Computed values

monoclinic HfO2, Lu-on-Hf substitution next to an In-on-Hf substitution, charge -1, spin 1/2, about C1 symmetry, nucleus: Lu with 7 O at 2.15 to 2.30 Å, part of the defect, 2.23 Å from the atom with the most spin | HSE06 hybrid DFT (remark: this charge is never the stable one; the isotropic part lacks core polarization) | ¹⁷⁵Lu isotropic hyperfine coupling constant A_iso -33.7 MHz | anisotropic ¹⁷⁵Lu hyperfine constant b (A∥ = a + 2b) 1.33 MHz